Computed values

Within vdW-DF2, F2 adsorbed on bare Ir(111) (coverage 0.98 per nm², reacted: split into 2 × F (on Ir), 1 F-F bond opened) is found to have a closest bonding distance of adsorbate F to surface Ir of 1.99 Å.